Simulation summary

| crystal | system | method | remark | result |
|---|---|---|---|---|
| thermal ALD, film: WSi₂, starting surface: tetragonal WSi₂(112), Si-terminated, pulse sequence: W(CH₃)₆, SiCl₄, H₂ | doses: 10 Pa for 2 s then 100 Pa for 10 s then 100 Pa for 10 s, with 5 s purges | a mean-field microkinetic model on r²SCAN+rVV10//rev-vdW-DF2 (worse than guessing on published processes) | this model missed its lab check; growth from the precursor alone may be false; the model has no sink for the precursor's carbon, so any that stays limits growth; saturation is unsure, as dense layers rebuild the surface; no growth of WSi2, with solid C favoured; that may be false, as this functional puts deposition too far uphill | net Si growth per cycle (100 °C) 0.00 atoms/nm²; net W growth per cycle (100 °C) 0.00 atoms/nm² |
| thermal ALD of TiSi2 on Si-terminated C54-TiSi2(111) from Ti(N(CH3)2)3Cp, then SiHCl3, then H2 | doses: 10 Pa for 2 s then 100 Pa for 10 s then 100 Pa for 10 s, with 5 s purges | a mean-field microkinetic model on rev-vdW-DF2 (worse than guessing on published processes) | this model missed its lab check; the model has no sink for the precursor's carbon, so any that stays limits growth; saturation is unsure, as dense layers rebuild the surface; no growth of TiSi2, with solid TiN favoured; that may be false, as this functional puts deposition too far uphill; not yet steady | net Si growth per cycle (100 °C) 0.00 atoms/nm²; net Ti growth per cycle (100 °C) 0.00 atoms/nm² |